Computed values

crystal, space group, method, onset of direct absorption at 1 per μm [eV], theoretical onset above band gap [eV], onset of direct absorption at 10 per μm [eV], direct absorption at 589 nm [per μm], efficiency of an ideal solar cell 0.5 μm thick by direct absorption [%]
PbV2(P2O7)2, "P-1, triclinic", r2SCAN+U shifted to the HSE06 gap, 3.30, 0.12, 5.39, 0.00, 1.7